{"formula": "interstitial H near the interface of Hf0.5Zr0.5O2/SiO2 on Si(001)", "case": "2.0 Å into the amorphous Hf0.5Zr0.5O2 from interface 3, the second interface of SiO2 with Hf0.5Zr0.5O2, bonded to 1 O at charge +1, bonded to 1 Hf + 1 Zr at charge -1", "xc": "HISS", "remark": "one site in one model; its depth differs with its charge; the same calculation in HSE06 missed its lab check", "E(+1/-1) − E_V, with E_V of Si [eV]": 0.62}
{"formula": "H_i close to the Si(110)–SiO2 boundary", "case": "7.7 Å into the Si from interface 1, bonded to 2 Si at charge +1, bonded to 1 Si at charge -1", "xc": "r²SCAN", "remark": "one site in one model; the same calculation in HSE06 missed its lab check", "E(+1/-1) − E_V, with E_V of Si [eV]": 0.57}
{"formula": "H_i close to the Si(001)–HfO2 boundary", "case": "7.9 Å into the Si from interface 2, the lower (001) face of Si against HfO2, bonded to 2 Si at charge +1, bonded to 1 Si at charge -1", "xc": "r²SCAN", "remark": "one site in one model; a metastable level in HSE06; its depth differs with its charge; the same calculation in HSE06 missed its lab check", "E(+1/0) − E_V, with E_V of Si [eV]": 0.57}
{"formula": "oxygen vacancy (V_O) in the vicinity of the Al2O3/Si(001) interface", "case": "3.8 Å into the amorphous Al2O3 from interface 2, the lower (001) face of Si against Al2O3, at a site bonded to 3 Al", "xc": "HSE", "remark": "one site in one model; includes a wider rearrangement of the stack; not converged with the cell's size; an unsure charge correction; a lower structure may be missing; this method missed its lab check", "E(+2/0) − E_V, with E_V of Si [eV]": 0.39, "E_c − E(+2/0), Si [eV]": 0.74, "E(+2/0) − E_V, with E_V of amorphous Al2O3 [eV]": 3.50, "(+2/0) charge transition level below the CBM of amorphous Al2O3 [eV]": 1.93}
{"formula": "an O vacancy near the interface of Si4O5N2 on Si(001)", "case": "0.6 Å into the amorphous Si4O5N2 from interface 1, at a site bonded to 2 Si", "xc": "HISS", "remark": "one site in one model; one charge is only metastable; the same calculation in HSE06 missed its lab check", "E(+2/0) − E_V, with E_V of Si [eV]": -0.14, "E(+1/0) − E_V, with E_V of Si [eV]": -0.35, "E(0/-1) − E_V, with E_V of Si [eV]": 1.78, "E(-1/-2) − E_V, with E_V of Si [eV]": 2.35}
{"formula": "nitrogen vacancy (V_N) in the vicinity of the Si3N4/Si(001) interface", "case": "0.1 Å into the Si from interface 1, at a site bonded to 3 Si", "xc": "TASK", "remark": "one site in one model; the same calculation in HSE06 missed its lab check", "E(+1/0) − E_V, with E_V of Si [eV]": 0.07, "E(0/-1) − E_V, with E_V of Si [eV]": 0.51}
{"formula": "H_i near the interfaces of the HfO2/SiO2/Si(110) stack", "case": "2.7 Å into the amorphous SiO2 from interface 3, the second interface of SiO2 with HfO2, bonded to 1 O at charge +1, bonded to 1 Hf at charge -1", "xc": "HISS", "remark": "one site in one model; a metastable level in HSE06; its depth differs with its charge; the same calculation in HSE06 missed its lab check", "E(0/-1) − E_V, with E_V of Si [eV]": 0.19}
{"formula": "an N dangling bond (backed by two Si) near the interface of Si2N2O on Si(001)", "case": "0.4 Å into the amorphous Si2N2O from interface 1", "xc": "TASK", "remark": "one site in one model; the defect moves or rebonds away from this site; the same calculation in HSE06 missed its lab check", "E(+1/0) − E_V, with E_V of Si [eV]": 0.33}